{"compound": "V3Mo", "space_group": "Immm", "system": "(100) surface, 9.0 Å film", "method": "HSE", "D(E) averaged from about 0.2 eV below to about 0.2 eV above EF [states/eV per atom]": 0.933}
{"compound": "Cr2AgS4", "space_group": "C2/m", "method": "DFT-LDA", "D(E) averaged from about 0.2 eV below to about 0.2 eV above EF [states/eV per atom]": 0.409, "spin polarization near EF [%]": 90.46, "largest atomic spin magnetic moment [μ_B]": 2.627}
{"compound": "WRu2 (001)", "space_group": "#141", "system": "11.7 Å slab", "method": "WC", "D(E) averaged from about 0.2 eV below to about 0.2 eV above EF [states/eV per atom]": 0.895}
{"compound": "MgRuNiGa", "space_group": "F-43m", "method": "HISS", "D(E) averaged from about 0.2 eV below to about 0.2 eV above EF [states/eV per atom]": 0.264, "mean Fermi velocity ⟨vF⟩ [10⁵ m/s]": 8.495}